Calculated properties

Formula & Symmetry & Case & Method & Formation energy [eV per atom] & measured \\
\hline
Fe4 O5 & Cmcm, No. 63 & - & DFT-r2SCAN & -1.50 & - \\
B2 Ba3 O12 Ti3 & P-62m, No. 189 & - & DFT-PBE & -2.94 & - \\
F6 Pb1 Pt1 & R-3m, No. 166 & - & DFT-HSE06 & -1.86 & - \\
Pb1 Te2 Tl2 & R3m, No. 160 & - & r2SCAN+rVV10 & -0.34 & - \\
F6 Ta1 Tl2 & F-43m, No. 216 & - & DFT-r2SCAN & -2.58 & - \\
Ge1 O6 Si2 & I-42m, No. 121 & - & DFT-r2SCAN & -2.57 & - \\
Sr2MnMoO6 & P21/c & - & r2SCAN+U & -2.65 & - \\
Ni2 V1 & Fd-3m, No. 227 & - & DFT-r2SCAN & -0.09 & - \\
U4Os7Ge6 & Im-3m & - & DFT-PBE & -0.34 & - \\
O3 Sc1 Ti1 & R32, No. 155 & - & DFT-r2SCAN & -3.45 & - \\
Ca2Hf5O12 & P1 & no spin & DFT-PBE & -3.38 & - \\
Al1 Br1 O1 & Pmmn, No. 59 & - & HSE06+D3 & -2.29 & - \\
Ba1 K1 Nb2 Se6 & Cm, No. 8 & - & r2SCAN+rVV10 & -1.34 & - \\
NbMnC2 & P-6m2 & - & DFT-PBE & 0.09 & - \\
C2 Mo1 W1 & P-6m2, No. 187 & - & DFT-PBE & -0.13 & - \\
Ba1 F4 Mg1 & Cmcm, No. 63 & - & DFT-r2SCAN & -4.01 & - \\
Ge2 Li1 O6 V1 & P-1, No. 2 & - & r2SCAN+U & -2.05 & - \\
EuTcH8 & P4/nnc & - & DFT-r2SCAN & -0.19 & - \\
F8 Hf1 Pb2 & Pnma, No. 62 & - & DFT-HSE06 & -3.12 & - \\
Cu1 O4 Pd1 Sr2 & P2_1/m, No. 11 & - & DFT-r2SCAN & -1.86 & - \\
Ag3 Al2 Ba1 & P6/mmm, No. 191 & - & DFT-r2SCAN & -0.18 & - \\
tetragonal BiOI & - & - & rev-vdW-DF2 & -1.05 & - \\
LiHSO4 & P21 & - & DFT-PBE & -1.52 & LiHSO4 (P21/c): formation enthalpy -1143 kJ/mol \\
Ti5VGe2B & Amm2 & - & DFT-r2SCAN & -0.66 & - \\